Within r2SCAN+rVV10, the (40-1) Y2SnTe4 surface in C2/m (outermost layer a half layer of Sn, subsurface Te) is found to have a mean in-plane tensile surface stress of 0.3 N/m.

A vacant Si site next to As on the Si site in alpha-quartz silica in P3221 was studied in PBE0, where its pairing energy for (As_Si–Va_Si)^× from As_Si^• + Va_Si′ (energy cost of separating the pair) equals 2.75 eV.

Within HSE06, C on As's site in Ca3Cu2Zn2As4 in P-3m1 (site 2d at 1/3 2/3 0.39) is found to have a (0/-) defect level above the top of the valence band of 0.00 eV and a (0/-) defect level below the bottom of the conduction band of 0.67 eV.

Within r2SCAN with HSE06 band edges, C on the N site in SrMgP3O2N5 in P21/c (site 4e at 0.32 0.02 0.7, in the growth that favours it most) is found to have a defect formation energy at mid-gap of 1.75 eV.

Sn on the As site in BaGe2As2 in P42mc (in the growth that favours it most) was studied in r2SCAN+rVV10 with HSE06 band edges, where its formation energy at the VBM for charge state 0 equals 1.54 eV and its formation energy at the VBM for charge state -1 equals 1.83 eV.

Within r2SCAN+rVV10, the (010) lithium tetrabromogallate surface in P21/c (outermost layer Li, subsurface Br) is found to have a mean in-plane tensile surface stress of 0.1 N/m.

the (0001) CaZn2As2 surface in P-3m1 (outermost layer Zn, subsurface As, from the bulk band edges) was studied in HSE06, where its E_vac − E_VBM equals 4.56 eV.

The Rb_Ti + Ti_Rb antisite pair in rubidium hexafluorotitanate in P63mc (charge: 0) was studied in r2SCAN (remark: ends as another defect, in which an exchanged atom lies far from the site that it was given), where its energy required to interchange two atoms on nearby lattice sites equals 3.97 eV.

Y(SeH)Se in Pmn21 was studied in r2SCAN+rVV10, where its volume per atom equals 24.1 Å³ per atom.

The (010) surface of Sr4Ti5Si4O22 in C2/m (ending in half a plane of Ti2O12 over Sr4Ti3Si4O10, from the bulk band edges) was studied in r2SCAN, where its E_vac − E_VBM equals 7.29 eV.

Within r2SCAN with HSE06 band edges, a vacant As site in Cd2SiAs4 in Pnma (site 4c at 0.1 0.25 0.96) (remark: further charges may be stable) is found to have a zero-phonon line (ZPL) for hole capture at q = -2 of 0.49 eV, a Franck–Condon relaxation energy on hole trapping by the -2 charge state of 0.17 eV, an avg. phonon energy (h⁺ capture at q = -2) of 17 meV, a lower bound on the Huang–Rhys factor S for hole capture in charge state -2 of 9.8, a crossing-point barrier for nonradiative multiphonon hole capture by the center in charge state -2 of 0.15 eV and a luminescence peak if a centre of charge -2 captures a hole radiatively of 0.32 eV.

Within HSE06, a Sb-on-Te antisite defect in LaSb3Te6 in P21/m (site 2e at 0.13 0.25 0.48) is found to have a (0/-) defect level above the top of the valence band of 0.00 eV and a (0/-) defect level below the bottom of the conduction band of 0.83 eV.

Within r2SCAN+rVV10 with HSE06 band edges, interstitial Sb in YSbSe3 in P21/m (remark: further charges may be stable) is found to have a (3+/0) defect level above the top of the valence band of 0.67 eV, a (3+/0) defect level below the bottom of the conduction band of 0.67 eV, a (0/-) defect level above the top of the valence band of 0.89 eV and a (0/-) defect level below the bottom of the conduction band of 0.44 eV.

Within r2SCAN, the (31-1) Hf3Sn2S8 surface in C2/m (outermost layer S, subsurface S and Hf) is found to have an outward displacement of the outermost S atoms relative to the slab centre of -0.10 angstrom.

The (010) surface of Ag2SnTeS2 in Imm2 (ending in Ag over S) was studied in r2SCAN+rVV10, where its E_surf equals 0.39 J m⁻².

Within r2SCAN, the (001) surface of BaMgF4 in Cmcm (ending in half a plane of F over BaMgF, from the bulk band edges) is found to have an electron affinity of 0.49 eV.

C on the N site next to B on the Si site in sinoite (disilicon dinitride oxide) was studied in HSE06 (remark: B_Si–C_N can rearrange into a lower defect), where its total magnetic moment in charge state 0 equals 0 μ_B, its total magnetic moment in charge state -1 equals 1 μ_B and its total magnetic moment in charge state -2 equals 0 μ_B.

Pr on Cu's site in CuAlSnSe4 in I-4 was studied in HSE06 (remark: further charges may be stable; 4f levels left out), where its (2+/0) defect level above the top of the valence band equals 0.92 eV and its (2+/0) defect level below the bottom of the conduction band equals 0.66 eV.

In on the Cd site in CdAlSbTe in R3m (in the growth that favours it most) was studied in r2SCAN+rVV10 with HSE06 band edges (remark: further charges may be stable), where its defect formation energy at mid-gap equals 0.30 eV.

Ga on the Al site next to Ca on the Al site in α-aluminum oxide was studied in r2SCAN (remark: some electrons of Ca_Al–Ga_Al(-3) may be the host's own; some electrons of Ga_Al(-2) may be the host's own), where its pairing energy for (Ca_Al–Ga_Al)′′′ from Ca_Al′ + Ga_Al′′ (energy cost of separating the pair) equals -0.56 eV.

The H interstitial in Bi4Se3S3 in Pmc21 was studied in r2SCAN+rVV10 with HSE06 band edges, where its (+/-) defect level above the top of the valence band equals 1.47 eV and its (+/-) defect level below the bottom of the conduction band equals 0.21 eV.

Within r2SCAN, the (01-1) surface of MgS2O7 in P-1 (ending in O over S and O) is found to have an E − E_VBM of occupied surface states of 0.95 eV and a mean in-plane tensile surface stress of 0.5 N/m.

GdSeI in Pmmn was studied in r2SCAN+rVV10, where its energy above the hull (EAH) equals 7 meV atom⁻¹, its cohesive energy equals 4.72 eV per atom, its ρ equals 5.59 g cm⁻³ and its E_form (SOC) equals -1.898 eV per atom.

the (001) La5Gd3O12 surface in P1 (outermost layer La3GdO6, subsurface LaO2 and O, from the bulk band edges) was studied in HSE06, where its electron affinity equals 0.04 eV.